DFT results

crystal & space group & functional & remark & result \\
\hline
rhombohedral ordered Cd$_{0.5}$Zn$_{0.5}$S$_{0.25}$Te$_{0.75}$ & R3m, #160 & r²SCAN & - & G$_{VRH}$ 16.94 GPa; polycrystalline Young's modulus (Hill) 45.33 GPa; elastic constant C$_{11}$ 67.51 GPa; elastic constant C$_{12}$ 34.90 GPa; elastic constant C$_{13}$ 31.38 GPa \\
monoclinic C$_{18}$H$_{19}$F$_2$FeN$_6$O$_3$S$_2$ & Cc, #9 & rVV10 & doubtful: the run may have ended in a false, metastable or unconverged electronic or spin state & G$_{VRH}$ 6.11 GPa; polycrystalline Young's modulus (Hill) 16.42 GPa; largest single-site spin moment (m$_{max}$) 3.632 μB \\
Ca2ZnO3 & Immm & LDA & - & G$_{VRH}$ 47.94 GPa; polycrystalline Young's modulus (Hill) 129.2 GPa; Poisson's ratio (Voigt–Reuss–Hill average) 0.347; polycrystalline longitudinal elastic wave velocity v$_l$ 6.750 km s⁻¹; transverse sound velocity v$_t$ of the polycrystalline aggregate 3.264 km s⁻¹ \\
tetragonal MoZn$_4$Cd$_2$ & I4/mmm, #139 & r²SCAN & - & G$_{VRH}$ 45.67 GPa; polycrystalline Young's modulus (Hill) 118.3 GPa; elastic constant C$_{11}$ 171.8 GPa; elastic constant C$_{12}$ 39.03 GPa; elastic constant C$_{13}$ 79.44 GPa; elastic constant C$_{33}$ 128.6 GPa \\
rhombohedral KLiTlBi & R3m, #160 & PET-OMAD-S (machine-learned potential) & - & G$_{VRH}$ 9.12 GPa; polycrystalline Young's modulus (Hill) 23.42 GPa; elastic constant C$_{11}$ 36.78 GPa; elastic constant C$_{12}$ 14.72 GPa; elastic constant C$_{13}$ 10.83 GPa; elastic constant C$_{33}$ 22.57 GPa \\
rhombohedral CsBiSSe & R3m, #160 & PET-OMat-S (machine-learned potential) & - & G$_{VRH}$ 18.23 GPa; polycrystalline Young's modulus (Hill) 46.12 GPa; elastic constant C$_{11}$ 58.28 GPa; elastic constant C$_{12}$ 15.31 GPa; elastic constant C$_{13}$ 22.24 GPa; elastic constant C$_{33}$ 58.77 GPa \\
trigonal Hg$_6$TeS$_5$ & P31m, #157 & r²SCAN & - & G$_{VRH}$ 14.05 GPa; polycrystalline Young's modulus (Hill) 38.77 GPa; elastic constant C$_{11}$ 72.84 GPa; elastic constant C$_{12}$ 46.36 GPa; elastic constant C$_{13}$ 39.84 GPa; elastic constant C$_{33}$ 87.06 GPa \\
trigonal RbGeBiI$_6$ & P312, #149 & PET-OMat-S+D3(BJ) (machine-learned potential) & - & G$_{VRH}$ 3.04 GPa; polycrystalline Young's modulus (Hill) 8.44 GPa; elastic constant C$_{11}$ 21.42 GPa; elastic constant C$_{12}$ 14.17 GPa; elastic constant C$_{13}$ 9.81 GPa; elastic constant C$_{33}$ 11.92 GPa \\
MnCd7SeTe7 & Pmm2 & SevenNet-0 (machine-learned potential) & - & G$_{VRH}$ 9.72 GPa; polycrystalline Young's modulus (Hill) 26.72 GPa; Poisson's ratio (Voigt–Reuss–Hill average) 0.374; polycrystalline longitudinal elastic wave velocity v$_l$ 2.992 km s⁻¹; transverse sound velocity v$_t$ of the polycrystalline aggregate 1.341 km s⁻¹; elastic-constant Debye temperature T$_D$ 137.9 K \\
tetragonal Co$_5$AlCu & I4mm, #107 & EAM (force field) & doubtful: it relaxed to a cell whose proportions differ from the given one's by over 8% & G$_{VRH}$ 47.79 GPa; polycrystalline Young's modulus (Hill) 126.8 GPa; elastic constant C$_{11}$ 201.6 GPa; elastic constant C$_{12}$ 53.04 GPa; elastic constant C$_{13}$ 108.6 GPa; elastic constant C$_{33}$ 158.0 GPa \\
monoclinic Ti$_3$Ta$_7$ & C2/m, #12 & PET-MAD-S 1.6 (machine-learned potential) & - & G$_{VRH}$ 19.27 GPa; polycrystalline Young's modulus (Hill) 55.06 GPa; Poisson's ratio (Voigt–Reuss–Hill average) 0.429; polycrystalline longitudinal elastic wave velocity v$_l$ 3.422 km s⁻¹; transverse sound velocity v$_t$ of the polycrystalline aggregate 1.209 km s⁻¹; elastic-constant Debye temperature T$_D$ 156.8 K \\
trigonal ScAgNiGa & P$\bar{3}$m1, #164 & PET-OMat-S (machine-learned potential) & - & G$_{VRH}$ 39.97 GPa; polycrystalline Young's modulus (Hill) 105.9 GPa; ΔE relative to P63mc 4.19 meV/atom; Poisson's ratio (Voigt–Reuss–Hill average) 0.325; polycrystalline longitudinal elastic wave velocity v$_l$ 4.713 km s⁻¹; transverse sound velocity v$_t$ of the polycrystalline aggregate 2.399 km s⁻¹ \\
hexagonal Mg$_2$ZnBN$_3$ & P6$_3$/mmc, #194 & PBEsol & - & G$_{VRH}$ 39.53 GPa; polycrystalline Young's modulus (Hill) 106.6 GPa; elastic constant C$_{11}$ 185.7 GPa; elastic constant C$_{12}$ 96.62 GPa; elastic constant C$_{13}$ 58.90 GPa \\
trigonal AlCo$_5$Ni$_4$ & P3m1, #156 & SevenNet-0 (machine-learned potential) & - & G$_{VRH}$ 64.05 GPa; polycrystalline Young's modulus (Hill) 170.9 GPa; elastic constant C$_{11}$ 253.3 GPa; elastic constant C$_{12}$ 156.3 GPa; elastic constant C$_{13}$ 107.5 GPa; elastic constant C$_{33}$ 297.9 GPa \\
orthorhombic Zr$_3$GeP & Cmcm, #63 & PET-MAD-S 1.6 (machine-learned potential) & doubtful: it relaxed to a cell whose proportions differ from the given one's by over 8% & G$_{VRH}$ 51.11 GPa; polycrystalline Young's modulus (Hill) 133.5 GPa; Poisson's ratio (Voigt–Reuss–Hill average) 0.306; polycrystalline longitudinal elastic wave velocity v$_l$ 5.437 km s⁻¹; transverse sound velocity v$_t$ of the polycrystalline aggregate 2.873 km s⁻¹; elastic-constant Debye temperature T$_D$ 350.9 K \\
rhombohedral TlSiP & R3m, #160 & PET-OMat-S (machine-learned potential) & - & G$_{VRH}$ 29.35 GPa; polycrystalline Young's modulus (Hill) 74.65 GPa; elastic constant C$_{11}$ 90.84 GPa; elastic constant C$_{12}$ 36.39 GPa; elastic constant C$_{13}$ 30.21 GPa; elastic constant C$_{33}$ 117.1 GPa \\